At the PET-OMat-S (machine-learned potential) level, B33 CuZr shows an energy per atom referenced to the Cm structure of 2.70 meV/atom.